DFT results

ordered Hf0.5Zr0.5O2 (No. 2), As_{Zr} center, an ordered alloy, with the pure elements as reservoirs by r2SCAN with HSE06 band edges (remark: not checked against measurements) → midgap formation energy 8.28 eV, favored charge state for the Fermi level at the gap center -1 e